Computed values

With r2SCAN on HSE06 geometries, we obtain for vanadium (V, which isn't a vacancy) on Hf's site in monoclinic HfO2 [P21/c] (charge -1, spin 1, about C1 symmetry) a net spin on all the Hf atoms of 0.03 electrons, a net spin on all the O atoms of 0.10 electrons and a net spin on all the V atoms of 1.87 electrons.
With r2SCAN on HSE06 geometries, we obtain for a pair made of the oxygen self-interstitial and a hafnium dopant on a zirconium site in monoclinic zirconia (defect charge +1, electron spin 1/2, point symmetry ~C1) (remark: this charge is never the stable one) a net spin on all the Hf atoms of 0.00 electrons, a net spin on all the O atoms of 1.02 electrons and a net spin on all the Zr atoms of -0.02 electrons.